bare Ru(0001) surface relative to amorphous SiO2 with 4.1 OH nm⁻², initial uptake of tricarbonyl(trimethylenemethane)ruthenium after the inhibitor 2,2,6,6-tetramethyl-3,5-heptanedione (enol) (100 Pa; a full layer wherever it stays), p_precursor = 10 Pa; transition-state theory on optB88-vdW//r²SCAN+rVV10 (no better than guessing on published processes) (remark: r2SCAN+rVV10 missed its lab check on sticking probabilities; first steps on ideal surfaces, not a film's selectivity; one patch of a glass that a learned potential made; the limits are for a further step that takes 1 s or no time; the reference surface relaxed to a lower form; the slab has a lower form; this approach missed its lab check on selectivity; uptake on Ru(0001) is rough; uptake on SiO2 is rough); lower limit of log10 of the uptake-rate ratio Ru(0001)/SiO2 at 250 °C: 0.4; lower limit of log10 of the uptake-rate ratio Ru(0001)/SiO2 at 350 °C: 0.5; orders of magnitude by which uptake on Ru(0001) is faster than on SiO2 at 250 °C, upper limit: 3.0; orders of magnitude by which uptake on Ru(0001) is faster than on SiO2 at 350 °C, upper limit: 2.6
Co on W's site in free-standing monolayer 2H-WSe2; rev-vdW-DF2; preferred charge state when the Fermi level lies at the middle of the band gap: 0.00 e
alpha-quartz silica in P3_221, No. 154, substitutional B impurity at the Si site neighboring a vacancy on the O sublattice, charge +1, C1 symmetry, local vibrational mode: the 2nd highest of 4; PBEsol at r²SCAN's lattice (remark: its lab check passed, but had no case like this); harmonic wavenumber ν̃: 1317 cm^-1
gaseous Si(NMe2), name: (dimethylamido)silicon; ωB97M-V//ωB97X-D3(BJ) (remark: a ground state's spin is unsure); Si 3p component of the MO hosting the attached electron after geometry relaxation of the anion: 82 %; N 2p component of the MO hosting the attached electron after geometry relaxation of the anion: 10 %; contribution from outside the free atoms' occupied shells to the extra electron's orbital in the optimised anion: 6 %; r.m.s. radius of the attached electron's orbital in the geometry-optimised anion: 2.4 Å
polar orthorhombic (Pca21) ZrO2 with In on 12.5% of the cation sites and Ta on 12.5% of the cation sites, stress-free, one quasi-random Zr24In4Ta4O64 cell, single domain, axis 1 the long one and 3 along the polarization as counted from fluorite; DFT (r2SCAN) (remark: not checked against measurements); piezoelectric strain constant d33: -2.4 pm/V; piezoelectric strain constant d31: -9.5 pm/V; piezoelectric strain constant d32: -1.9 pm/V; piezoelectric strain constant d15: -6.1 pm/V; piezoelectric strain constant d24: 7.8 pm/V; d33,f piezo coefficient of a clamped thin film (c-axis direction): -5.01 pm/V
an O vacancy near the interface of amorphous HfO2 on amorphous In3GaZn2O8, 6.4 Å into the amorphous In3GaZn2O8 from interface 1; hybrid DFT (HSE06) (remark: one site in one model; one charge is only metastable; the glass itself may hold the carrier; a lower structure may be missing; this method missed its lab check); (+2/0) charge transition level above the VBM of amorphous In3GaZn2O8: 2.84 eV
a free-standing (-111) film of 5 cation layers cut from monoclinic (P21/c) HfO2, with 2 H2O taken up on each face per 44 Å² cell; r²SCAN+rVV10 (remark: not checked against measurements); average bond length in cation layer 1 from the surface (averaged over both surfaces): 2.128 Å; average bond length in cation layer 2 from the surface (averaged over both surfaces): 2.125 Å; average bond length in cation layer 3 from the surface (averaged over both surfaces): 2.124 Å
WBr4/W(110); rev-vdW-DF2 (remark: some starts fell apart, so it may be short-lived); change in zero-point vibrational energy (ZPVE) upon adsorption: 0.02 eV; net QTAIM charge on the adsorbate: -1.26 e; ΔWF on adsorption, 1.14 nm² per adsorbate: -0.56 eV; highest harmonic vibrational frequency of the adsorbate: 211 cm^-1
gaseous Sr(OH), name: hydroxostrontium; binary-encounter-Bethe (BEB) theory on Hartree-Fock orbitals with an ωB97M-V threshold (remark: not checked against measurements); σ_max (total electron-impact ionization): 7.40 Å²; electron impact energy at maximum σ_ion: 39 eV
one added water molecule (whole or as two hydroxyls) in amorphous In-Ga oxide (In:Ga = 1:1), Fermi level at the conduction band minimum, against water vapour; hybrid DFT (HSE06) (remark: a learned potential made the glass; not checked against measurements, and a related check on crystals missed; without dispersion); standard deviation over sites beside voids of the formation energy (charge 0, as two hydroxyls): 0.22 eV; standard deviation over sites beside voids of the formation energy (charge 0, as a whole molecule): 0.29 eV
methyl-terminated OSG (SiCOH) with Me/Si ≈ 0.67 (Si27C18O45H54 cell), reaction Si-O + H2S → Si-SH + H-O of one molecule with one Si-O bond, single reaction site picked for a low TS: breaking bond 1.63 Å, first shell of attacked Si 4 O, first shell of leaving O 2 Si, angle at leaving atom 126°; rev-vdW-DF2 on r²SCAN+rVV10 geometries (remark: not checked against measurements; the glass is a bond-switching model); reactant complex energy with respect to the isolated molecule and the empty glass: -0.32 eV
AlN in P63mc, ordered alloy with Mg on 1 of 8 Al sites, wurtzite structure, neutral Al7MgN8 cell of symmetry P3m1, in shear on (10-10) along [-12-10], other stresses relaxed; DFT (r2SCAN); relative volume change at 21% shear strain: -2.2 %; relative volume change at 22.8% shear strain: -2.7 %; relative volume change at 24.5% shear strain: -3.4 %
amorphous oxide of In and Zn in the atomic ratio 1:3, In atom (bonded to 6 O at 2.09 to 2.44 Å), melt-quench model no. 4, without defects; DFT (r2SCAN) (remark: such values missed their lab check, which had only other elements; a learned potential made the glass; the sign means little, as η is near 1); C_Q (e²qQ/h) of ¹¹⁵In: -197 MHz; quadrupolar asymmetry parameter η_Q: 0.95
bare Ru(0001), reaction RuO4 → RuO3* + O* at a full inhibitor layer of 3-hexyne (bound by hexyne → C6H9* + ½ H2; 3.2 per nm²), 1.57 nm² cell, gas at 10 Pa; transition-state theory on r²SCAN+rVV10 (remark: not checked against measurements; from a constrained structure, not a true saddle; the adsorbed precursor is ionized, so this holds only at about one per cell; the top may be a constrained point on the way into the layer; with estimated vibrations); log10 of the net rate per site in s⁻¹ at 150 °C, ignoring competing reactions: 4.3; log10 of the net rate per site in s⁻¹ at 250 °C, ignoring competing reactions: 4.3; log10 of the net rate per site in s⁻¹ at 350 °C, ignoring competing reactions: 4.2
clean (111) surface of platinum, etch step CH3F(g) → CH3 (on 1 Pt) + F (on 1 Pt) (CH3F breaking its C-F bond), A = 1.07 nm² per surface cell; r²SCAN+rVV10 (remark: not checked against measurements; its electronic state is in doubt); energy of adsorption before the reaction step (negative if bound): -0.31 eV; E(product) − E(separated reactants): -0.43 eV
am-InGaZnO4 with a surface OH concentration of 6.9 per nm², surface Zn atom (bonded to 4 O; 2.6 Å below the adsorbate-free surface's top heavy atom) beside intact adsorbed ZnCl2, θ = 0.86 nm⁻²; PBEsol ΔSCF on r²SCAN+rVV10 geometries (remark: its lab check passed, but had no case like this; one small patch, and a learned potential made the glass; the surface is metastable, as it has a lower form; its calibration, in a metal, may not carry over; a bond of the surface opens); Zn 2p3/2 BE (vs. E_vac of the adsorbate-free surface, one-point calibration to experiment): 1025.81 eV
the gas-phase dissociative electron attachment e⁻ + InHCl → InH⁻ + Cl; CCSD(T)//ωB97X-D3(BJ) (remark: not checked against measurements); thermochemical threshold at 0 K: 2.32 eV
Si(100)-(2×1) with two Cl per dimer, one on each dimer atom, SiCl4 adsorbed, slab cell with a surface area of 1.18 nm²; rev-vdW-DF2//r²SCAN+rVV10 (remark: not checked against measurements); energy change on adsorption of the intact molecule (negative if bound): -0.26 eV
AlSc in Pm-3m, No. 221, vacancy on the Al sublattice; RPBE (remark: the same calculation in r2SCAN missed its lab check on diffusion in compounds); effective defect formation energy in the stoichiometric compound at 300 °C: 0.79 eV
TiO2 (anatase, 16 f.u.) with Ti partially replaced by 1 Sc and 1 V, energetically preferred among sampled configurations, mechanically free, P1 structure; r²SCAN+rVV10 (remark: not checked against measurements); calculated E_gap: 2.32 eV
amorphous oxide of Ga and Zn in the atomic ratio 5:1, Ga atom (bonded to 4 O; 3.43 Å from the defect) at an O vacancy holding two H (charge 0; as two H on metals; the missing O was bonded to 3 Ga; nearest metals Ga at 1.6 Å, Ga at 2.0 Å, Ga at 2.1 Å, Ga at 3.5 Å and Ga at 3.5 Å); DFT (r2SCAN) (remark: such values missed their lab check; a learned potential made the glass); ⁷¹Ga quadrupolar coupling constant C_Q: -21.9 MHz; quadrupolar asymmetry parameter η_Q: 0.33
gas-phase dissociative electron attachment e⁻ + Mo(allyl)3 → Mo(allyl)2⁻ + allyl; ωB97M-V//ωB97X-D3(BJ) (remark: not checked against measurements; a ground state's spin is unsure); thermochemical threshold at 0 K: 1.85 eV
TaI3 adsorbed on Al-terminated Al3Ta(110); rev-vdW-DF2 (remark: this method missed its lab check); energy of adsorption (negative = exothermic): -4.72 eV; formation energy E_f with respect to solid tantalum and gaseous HI and H2: -4.30 eV
Ti at the Σ19 (331)[1-10] symmetric tilt grain boundary in fcc Cu, substituting for Cu 1.8 Å from the boundary plane, one solute atom per 1.11 nm²; DFT (r2SCAN) (remark: this method missed its lab check); impurity segregation energy with respect to the substitutional position in bulk Cu (negative = attractive): -0.02 eV